Relaxed structures from a DFT study of the reaction B(C2H5)3(g) → B(C2H5)2* + C2H5* (dissociative adsorption; B(C2H5)2 goes to the N atom and C2H5 to the Al atom) at two bonded surface atoms (bare Al and bare N) on clean AlN(11-20)

They can include metastable forms, forms that only their symmetry keeps from distorting, and reference structures, such as a clean host or a free molecule. Many lattices were held, and may come from another functional. Learned potentials proposed many of the starting structures, and made any amorphous part.

A slab (40 Al, 1 B, 6 C, 31 H and 40 N atoms), relaxed in r2SCAN+rVV10 with the first 32 atoms held:
118
Lattice="10.7519 0 0 0 9.9456 0 0 0 25" pbc="T T F"
H 3.729 1.994 6
H 9.105 1.994 6
H 1.647 4.48 6
H 7.022 4.48 6
H 3.729 6.966 6
H 9.105 6.966 6
H 1.647 9.453 6
H 7.022 9.453 6
H 1.376 2.213 6.469
H 6.752 2.213 6.469
H 4 4.699 6.469
H 9.376 4.699 6.469
H 1.376 7.186 6.469
H 6.752 7.186 6.469
H 4 9.672 6.469
H 9.376 9.672 6.469
Al 0.896 0 7.3
Al 6.272 0 7.3
N 0.896 1.898 7.3
N 6.272 1.898 7.3
Al 4.48 2.486 7.3
Al 9.856 2.486 7.3
N 4.48 4.385 7.3
N 9.856 4.385 7.3
Al 0.896 4.973 7.3
Al 6.272 4.973 7.3
N 0.896 6.871 7.3
N 6.272 6.871 7.3
Al 4.48 7.459 7.3
Al 9.856 7.459 7.3
N 4.48 9.357 7.3
N 9.856 9.357 7.3
Al 3.56 0.023 8.847
Al 8.934 0.023 8.843
Al 1.818 2.51 8.844
Al 7.19 2.511 8.844
Al 3.564 4.997 8.847
Al 8.932 4.996 8.842
Al 1.819 7.482 8.845
Al 7.19 7.482 8.842
N 3.598 1.912 8.864
N 8.972 1.911 8.86
N 1.781 4.398 8.864
N 7.151 4.398 8.866
N 3.601 6.885 8.868
N 8.973 6.883 8.859
N 1.778 9.371 8.862
N 7.153 9.37 8.859
Al 0.884 0.018 10.391
Al 6.258 0.018 10.388
N 0.91 1.918 10.392
N 6.282 1.916 10.387
Al 4.489 2.496 10.4
Al 9.866 2.502 10.388
N 4.465 4.397 10.405
N 9.844 4.401 10.389
Al 0.883 4.992 10.39
Al 6.262 4.991 10.405
N 0.909 6.889 10.391
N 6.282 6.887 10.381
Al 4.491 7.48 10.409
Al 9.866 7.478 10.388
N 4.463 9.379 10.396
N 9.843 9.377 10.389
N 8.96 1.899 11.949
N 8.957 6.872 11.946
N 7.166 9.36 11.942
Al 8.94 0.004 11.985
N 3.581 1.897 11.967
Al 1.803 2.489 11.992
Al 7.176 2.483 11.987
N 1.787 4.389 11.966
N 7.169 4.377 11.958
Al 3.564 5.001 11.965
Al 8.939 4.976 11.979
N 3.582 6.883 11.97
Al 1.801 7.468 11.991
Al 7.168 7.466 11.978
N 1.783 9.362 11.96
Al 3.57 9.936 12.005
Al 0.726 0.108 13.312
Al 6.11 0.083 13.306
Al 10.004 2.59 13.306
Al 0.708 5.083 13.301
Al 9.997 7.567 13.308
Al 4.618 2.534 13.356
N 4.519 4.361 13.429
Al 6.214 5.075 13.388
Al 4.608 7.533 13.407
N 0.888 1.877 13.483
N 6.274 1.854 13.471
N 9.832 4.358 13.486
N 0.88 6.847 13.48
N 6.278 6.861 13.453
N 4.471 9.325 13.499
N 9.843 9.335 13.482
H 3.193 6.358 14.527
H 7.032 4.398 14.928
B 4.491 4.582 15.024
H 3.886 2.328 15.142
H 2.561 3.429 15.32
C 3.853 6.073 15.378
H 4.681 6.802 15.462
C 3.613 3.323 15.626
C 6.117 4.422 15.602
H 6.193 3.378 15.927
H 6.593 6.394 16.381
H 2.119 5.595 16.61
C 2.971 6.282 16.612
C 6.512 5.363 16.735
H 2.57 7.299 16.654
C 3.683 2.983 17.114
H 7.472 5.089 17.183
H 3.095 2.094 17.359
H 4.712 2.795 17.432
H 5.758 5.336 17.527
H 3.534 6.109 17.533
H 3.298 3.811 17.712

A slab (40 Al, 1 B, 6 C, 31 H and 40 N atoms), relaxed in r2SCAN+rVV10 with the first 32 atoms held:
118
Lattice="10.7519 0 0 0 9.9456 0 0 0 25" pbc="T T F"
H 3.729 1.994 6
H 9.105 1.994 6
H 1.647 4.48 6
H 7.022 4.48 6
H 3.729 6.966 6
H 9.105 6.966 6
H 1.647 9.453 6
H 7.022 9.453 6
H 1.376 2.213 6.469
H 6.752 2.213 6.469
H 4 4.699 6.469
H 9.376 4.699 6.469
H 1.376 7.186 6.469
H 6.752 7.186 6.469
H 4 9.672 6.469
H 9.376 9.672 6.469
Al 0.896 0 7.3
Al 6.272 0 7.3
N 0.896 1.898 7.3
N 6.272 1.898 7.3
Al 4.48 2.486 7.3
Al 9.856 2.486 7.3
N 4.48 4.385 7.3
N 9.856 4.385 7.3
Al 0.896 4.973 7.3
Al 6.272 4.973 7.3
N 0.896 6.871 7.3
N 6.272 6.871 7.3
Al 4.48 7.459 7.3
Al 9.856 7.459 7.3
N 4.48 9.357 7.3
N 9.856 9.357 7.3
Al 3.559 0.025 8.841
Al 8.932 0.023 8.841
Al 1.818 2.512 8.843
Al 7.191 2.514 8.846
Al 3.566 4.995 8.85
Al 8.93 4.996 8.844
Al 1.815 7.482 8.843
Al 7.189 7.479 8.844
N 3.599 1.914 8.862
N 8.973 1.911 8.859
N 1.783 4.399 8.866
N 7.147 4.401 8.876
N 3.597 6.882 8.864
N 8.971 6.883 8.859
N 1.778 9.371 8.86
N 7.152 9.368 8.858
Al 0.878 0.022 10.384
Al 6.263 0.018 10.388
N 0.91 1.923 10.391
N 6.288 1.917 10.391
Al 4.498 2.499 10.393
Al 9.864 2.506 10.389
N 4.473 4.399 10.412
N 9.841 4.403 10.389
Al 0.883 4.99 10.394
Al 6.271 4.989 10.441
N 0.905 6.888 10.388
N 6.279 6.883 10.38
Al 4.495 7.479 10.389
Al 9.858 7.472 10.391
N 4.464 9.376 10.388
N 9.841 9.373 10.387
N 3.584 1.907 11.948
N 8.964 1.897 11.948
N 7.168 9.337 11.933
N 1.784 9.367 11.945
Al 3.562 0.011 11.976
Al 8.934 0.004 11.981
Al 1.805 2.495 11.988
Al 7.184 2.502 12
N 1.817 4.399 11.973
N 7.137 4.392 12.01
Al 3.592 5.006 11.961
Al 8.924 4.964 11.989
N 3.573 6.881 11.959
N 8.948 6.863 11.952
Al 7.157 7.438 11.989
Al 1.792 7.476 11.98
Al 0.725 0.103 13.302
Al 6.132 0.061 13.301
Al 4.645 2.462 13.348
Al 10.016 2.585 13.304
Al 0.724 5.106 13.293
Al 4.633 7.593 13.301
Al 9.989 7.574 13.303
N 9.876 4.35 13.448
N 6.297 1.822 13.463
N 0.903 1.87 13.484
N 4.474 4.309 13.511
N 0.879 6.873 13.468
N 6.232 6.864 13.459
N 9.839 9.342 13.478
N 4.457 9.363 13.482
Al 6.345 5.048 13.652
B 3.764 4.156 14.749
H 3.716 1.717 14.842
H 2.922 6.199 14.84
H 8.232 4.732 15.21
C 3.561 2.677 15.408
C 7.165 4.531 15.379
C 3.114 5.363 15.534
H 2.479 2.588 15.568
H 7.12 3.449 15.557
H 1.042 4.614 15.714
H 3.888 5.734 16.223
C 1.829 5.088 16.323
H 6.655 6.384 16.42
H 5.413 2.502 16.551
C 6.72 5.309 16.624
C 4.335 2.493 16.724
H 1.398 6.007 16.725
H 5.735 4.993 16.984
H 4.069 1.546 17.2
H 2.009 4.4 17.154
H 4.104 3.299 17.424
H 7.408 5.18 17.47

A slab (40 Al, 1 B, 6 C, 31 H and 40 N atoms), relaxed in r2SCAN+rVV10 with the first 32 atoms held:
118
Lattice="10.7519 0 0 0 9.9456 0 0 0 25" pbc="T T F"
H 3.729 1.994 6
H 9.105 1.994 6
H 1.647 4.48 6
H 7.022 4.48 6
H 3.729 6.966 6
H 9.105 6.966 6
H 1.647 9.453 6
H 7.022 9.453 6
H 1.376 2.213 6.469
H 6.752 2.213 6.469
H 4 4.699 6.469
H 9.376 4.699 6.469
H 1.376 7.186 6.469
H 6.752 7.186 6.469
H 4 9.672 6.469
H 9.376 9.672 6.469
Al 0.896 0 7.3
Al 6.272 0 7.3
N 0.896 1.898 7.3
N 6.272 1.898 7.3
Al 4.48 2.486 7.3
Al 9.856 2.486 7.3
N 4.48 4.385 7.3
N 9.856 4.385 7.3
Al 0.896 4.973 7.3
Al 6.272 4.973 7.3
N 0.896 6.871 7.3
N 6.272 6.871 7.3
Al 4.48 7.459 7.3
Al 9.856 7.459 7.3
N 4.48 9.357 7.3
N 9.856 9.357 7.3
Al 3.558 0.026 8.842
Al 8.934 0.024 8.842
Al 1.817 2.513 8.844
Al 7.191 2.512 8.842
Al 8.936 4.997 8.848
Al 1.815 7.48 8.843
Al 7.191 7.481 8.842
N 3.601 1.915 8.867
N 8.973 1.912 8.859
N 1.777 4.4 8.869
N 7.151 4.399 8.869
Al 3.562 4.992 8.853
N 3.597 6.879 8.862
N 8.972 6.883 8.859
N 1.779 9.37 8.859
N 7.154 9.368 8.857
Al 0.882 0.019 10.386
Al 6.258 0.017 10.383
N 0.909 1.918 10.388
N 6.286 1.915 10.384
Al 4.492 2.498 10.409
Al 9.867 2.508 10.388
N 4.471 4.4 10.418
N 9.839 4.404 10.397
Al 0.884 4.99 10.411
Al 6.266 4.991 10.41
N 0.907 6.89 10.384
N 6.279 6.885 10.383
Al 4.487 7.471 10.39
Al 9.865 7.475 10.389
N 4.463 9.372 10.389
N 9.841 9.376 10.388
N 8.963 1.908 11.948
N 8.95 6.869 11.947
N 7.167 9.347 11.936
N 1.786 9.362 11.949
Al 3.562 0.011 11.979
Al 8.939 0.013 11.981
N 3.584 1.903 11.964
Al 1.802 2.493 11.986
Al 7.179 2.491 11.982
N 1.785 4.393 11.974
N 7.161 4.388 11.984
Al 3.558 4.967 11.989
Al 8.96 4.975 12.008
N 3.576 6.864 11.963
Al 1.789 7.465 11.985
Al 7.175 7.453 11.977
Al 0.719 0.099 13.301
Al 6.131 0.097 13.29
Al 10.015 2.601 13.306
Al 4.643 7.584 13.285
Al 9.997 7.576 13.294
Al 4.595 2.48 13.418
Al 0.79 5.075 13.42
Al 6.174 5.054 13.401
N 0.893 1.865 13.477
N 6.288 1.86 13.455
N 4.479 4.323 13.513
N 9.871 4.369 13.5
N 6.256 6.844 13.46
N 0.87 6.875 13.46
N 4.481 9.348 13.473
N 9.829 9.344 13.48
H 1.78 3.855 14.64
H 3.625 1.466 14.728
H 2.35 5.613 14.754
B 3.937 4.077 15.017
H 6.615 3.652 15.057
C 2.396 4.603 15.198
C 3.852 2.317 15.429
H 6.972 5.419 15.372
C 6.455 4.514 15.741
H 2.862 2.336 15.89
H 5.863 1.679 16.026
H 4.794 5.865 16.034
C 4.966 4.776 16.061
C 4.855 1.745 16.439
H 7.057 4.233 16.61
C 1.837 4.694 16.616
H 0.788 5.007 16.632
H 4.558 0.741 16.755
H 1.896 3.731 17.131
H 4.762 4.488 17.096
H 2.407 5.416 17.205
H 4.899 2.37 17.334

A slab (40 Al, 1 B, 6 C, 31 H and 40 N atoms), relaxed in r2SCAN+rVV10 with the first 32 atoms held:
118
Lattice="10.7519 0 0 0 9.9456 0 0 0 25" pbc="T T F"
H 3.729 1.994 6
H 9.105 1.994 6
H 1.647 4.48 6
H 7.022 4.48 6
H 3.729 6.966 6
H 9.105 6.966 6
H 1.647 9.453 6
H 7.022 9.453 6
H 1.376 2.213 6.469
H 6.752 2.213 6.469
H 4 4.699 6.469
H 9.376 4.699 6.469
H 1.376 7.186 6.469
H 6.752 7.186 6.469
H 4 9.672 6.469
H 9.376 9.672 6.469
Al 0.896 0 7.3
Al 6.272 0 7.3
N 0.896 1.898 7.3
N 6.272 1.898 7.3
Al 4.48 2.486 7.3
Al 9.856 2.486 7.3
N 4.48 4.385 7.3
N 9.856 4.385 7.3
Al 0.896 4.973 7.3
Al 6.272 4.973 7.3
N 0.896 6.871 7.3
N 6.272 6.871 7.3
Al 4.48 7.459 7.3
Al 9.856 7.459 7.3
N 4.48 9.357 7.3
N 9.856 9.357 7.3
Al 3.561 0.025 8.845
Al 8.934 0.023 8.842
Al 1.819 2.51 8.843
Al 7.19 2.511 8.843
Al 8.932 4.996 8.844
Al 1.819 7.482 8.842
Al 7.189 7.481 8.844
N 3.6 1.915 8.865
N 8.972 1.912 8.859
N 1.78 4.398 8.866
N 7.149 4.399 8.868
Al 3.564 4.995 8.853
N 3.6 6.883 8.867
N 8.972 6.883 8.859
N 1.78 9.37 8.86
N 7.154 9.369 8.857
Al 0.884 0.018 10.386
Al 6.259 0.016 10.384
N 0.908 1.918 10.388
N 6.284 1.915 10.383
Al 4.49 2.499 10.407
Al 9.865 2.504 10.387
N 4.465 4.401 10.418
N 9.84 4.403 10.392
Al 0.882 4.991 10.394
Al 6.26 4.992 10.407
N 0.907 6.888 10.387
N 6.282 6.886 10.386
Al 4.49 7.476 10.407
Al 9.863 7.476 10.388
N 4.464 9.376 10.39
N 9.843 9.375 10.387
N 8.961 1.901 11.948
N 8.955 6.871 11.949
N 7.17 9.351 11.937
Al 3.573 0 11.991
Al 8.94 0.006 11.982
N 3.58 1.9 11.961
Al 1.803 2.488 11.983
Al 7.174 2.487 11.982
N 1.784 4.388 11.97
N 7.162 4.383 11.969
Al 3.561 4.99 11.991
Al 8.939 4.976 11.989
N 3.582 6.879 11.97
Al 1.801 7.466 11.978
Al 7.166 7.458 11.987
N 1.786 9.361 11.953
Al 0.726 0.106 13.302
Al 6.119 0.096 13.288
Al 10.006 2.591 13.307
Al 0.721 5.082 13.319
Al 10 7.57 13.301
Al 4.592 2.507 13.397
Al 6.184 5.064 13.391
Al 4.61 7.553 13.389
N 0.891 1.874 13.481
N 6.276 1.863 13.454
N 4.49 4.354 13.482
N 9.841 4.358 13.49
N 6.267 6.848 13.47
N 0.883 6.852 13.47
N 4.482 9.341 13.479
N 9.844 9.337 13.479
H 3.001 6.98 14.517
H 3.002 2.297 14.634
H 6.646 4.007 15.019
B 4.325 4.199 15.103
H 4.57 1.85 15.39
C 3.77 2.619 15.388
H 2.23 4.992 15.46
C 3.497 6.723 15.475
H 4.567 6.982 15.524
C 5.858 4.419 15.721
C 3.268 5.241 15.761
H 6.088 5.488 15.845
H 2.998 7.403 16.173
C 3.011 2.391 16.702
H 2.09 2.976 16.722
H 2.738 1.339 16.822
H 6.093 2.631 16.944
H 3.26 5.1 16.85
C 6.199 3.715 17.037
H 7.222 3.922 17.365
H 3.619 2.683 17.56
H 5.524 4.053 17.828

A slab (40 Al, 1 B, 6 C, 31 H and 40 N atoms), relaxed in r2SCAN+rVV10 with the first 32 atoms held:
118
Lattice="10.7519 0 0 0 9.9456 0 0 0 25" pbc="T T F"
H 3.729 1.994 6
H 9.105 1.994 6
H 1.647 4.48 6
H 7.022 4.48 6
H 3.729 6.966 6
H 9.105 6.966 6
H 1.647 9.453 6
H 7.022 9.453 6
H 1.376 2.213 6.469
H 6.752 2.213 6.469
H 4 4.699 6.469
H 9.376 4.699 6.469
H 1.376 7.186 6.469
H 6.752 7.186 6.469
H 4 9.672 6.469
H 9.376 9.672 6.469
Al 0.896 0 7.3
Al 6.272 0 7.3
N 0.896 1.898 7.3
N 6.272 1.898 7.3
Al 4.48 2.486 7.3
Al 9.856 2.486 7.3
N 4.48 4.385 7.3
N 9.856 4.385 7.3
Al 0.896 4.973 7.3
Al 6.272 4.973 7.3
N 0.896 6.871 7.3
N 6.272 6.871 7.3
Al 4.48 7.459 7.3
Al 9.856 7.459 7.3
N 4.48 9.357 7.3
N 9.856 9.357 7.3
Al 3.56 0.026 8.846
Al 8.936 0.023 8.842
Al 1.818 2.513 8.843
Al 7.191 2.509 8.84
Al 8.935 4.997 8.844
Al 1.818 7.48 8.844
Al 7.191 7.483 8.842
N 3.601 1.916 8.871
N 8.972 1.911 8.857
N 1.777 4.4 8.867
N 7.151 4.397 8.862
Al 3.56 4.994 8.854
N 3.601 6.882 8.87
N 8.971 6.883 8.858
N 1.781 9.369 8.859
N 7.154 9.369 8.858
Al 0.887 0.015 10.387
Al 6.257 0.016 10.383
N 0.911 1.914 10.385
N 6.283 1.913 10.38
Al 4.49 2.497 10.417
Al 9.869 2.506 10.384
N 4.467 4.402 10.425
N 9.837 4.402 10.391
Al 0.881 4.99 10.407
Al 6.261 4.995 10.39
N 0.912 6.889 10.386
N 6.279 6.888 10.384
Al 4.486 7.476 10.408
Al 9.868 7.473 10.387
N 4.462 9.376 10.397
N 9.845 9.373 10.386
N 8.96 1.902 11.937
N 8.951 6.868 11.941
N 7.168 9.351 11.937
Al 3.571 0.007 11.998
Al 8.941 0.008 11.977
N 3.588 1.907 11.985
Al 1.801 2.488 11.982
Al 7.18 2.489 11.97
N 1.778 4.388 11.965
N 7.153 4.384 11.956
Al 3.541 4.978 11.989
Al 8.953 4.975 11.999
N 3.587 6.872 11.988
Al 1.794 7.462 11.992
Al 7.177 7.458 11.978
N 1.792 9.36 11.954
Al 0.718 0.091 13.301
Al 6.135 0.112 13.29
Al 10.001 2.593 13.3
Al 6.131 5.073 13.318
Al 9.995 7.568 13.294
N 6.295 1.879 13.449
Al 4.607 2.502 13.433
Al 0.774 5.06 13.414
Al 4.636 7.57 13.369
N 0.881 1.857 13.468
N 4.453 4.343 13.544
N 9.854 4.36 13.487
N 6.276 6.837 13.467
N 0.867 6.864 13.46
N 9.828 9.337 13.478
N 4.496 9.35 13.488
H 1.733 3.649 14.487
H 2.126 5.46 14.763
H 3.814 1.552 14.888
H 3.686 6.722 14.95
B 3.839 4.106 15.05
C 2.22 4.419 15.124
C 4.014 2.446 15.55
H 5.717 5.008 15.94
C 4.192 6.553 15.933
H 6.162 2.301 15.966
H 5.004 7.274 16.046
H 3.095 2.337 16.133
C 4.624 5.089 16.082
C 5.206 2.08 16.443
C 1.545 4.356 16.496
H 0.501 4.683 16.455
H 3.395 6.827 16.629
H 5.202 1.014 16.694
H 1.537 3.335 16.888
H 4.467 4.797 17.128
H 2.062 4.983 17.226
H 5.153 2.638 17.38
